Calculated properties

When a C–vacancy defect pair (CSi–VO) in α-quartz silicon dioxide in P3221 (total spin moment of 0 μB in the 0 charge state and 1 μB in the -1 charge state, with a metastable structure in the -1 charge state) is calculated with DFT-HSE06, the configuration coordinate displacement ΔQ for the 0/-1 transition is 5.14 amu^½ Å and the max. atomic displacement, 0/-1 is 0.59 Å. When C on O's site next to Si on Hf's site in monoclinic HfO2 in P21/c (on the O site with 4 Hf neighbours at a mean 2.20 Å, net spin 1 μB at charge -1 and 0 μB at charge -2) is calculated with DD-r2SCAN (remark: one charge is never the lowest (negative U); such values missed their lab check), the vertical transition energy for radiative electron capture, initial charge state -1 is 1.53 eV and the vertical photoionisation energy for electron release from charge state -2 is 3.75 eV.